MgAg₂Al [Fm3̄m] by PBE => density of states within about 0.2 eV of the Fermi energy 0.214 states/eV per atom, Fermi-surface average of vF 13.02 10⁵ m/s, unscreened plasma energy averaged over polarisation directions 7.461 eV, bulk resistivity × MFP, directional mean 11.61 10⁻¹⁶ Ω m²
HfSnNO [R3m] by PBE => density of states within about 0.2 eV of the Fermi energy 0.125 states/eV per atom
TiNbAl₄ [F222] by PBE => density of states within about 0.2 eV of the Fermi energy 1.036 states/eV per atom, spin polarization P close to the Fermi level 11.49 %, maximum spin magnetic moment on a single atom 0.321 μB
CdGeCO [R3m] by PBE => density of states within about 0.2 eV of the Fermi energy 0.452 states/eV per atom, Fermi-surface average of vF 3.120 10⁵ m/s
Hf₃Co₃GeSi₂ [P6̄2m], lattice parameters set to Ti₃Co₃GeSi₂ values by rVV10 => density of states within about 0.2 eV of the Fermi energy 0.602 states/eV per atom
Ti₂VMn₂Zn₃ [Amm2], +1% equibiaxial strain in (001) by revPBE (remark: doubtful) => density of states within about 0.2 eV of the Fermi energy 0.720 states/eV per atom, spin polarization P close to the Fermi level 15.27 %, maximum spin magnetic moment on a single atom 2.416 μB
Co₂NiSi₆ [I4/mmm], +2% strain along the [100] axis, no transverse cell relaxation by BLYP => density of states within about 0.2 eV of the Fermi energy 0.274 states/eV per atom
zirconium silicon telluride [P4/nmm] by PW91 (remark: doubtful) => density of states within about 0.2 eV of the Fermi energy 0.119 states/eV per atom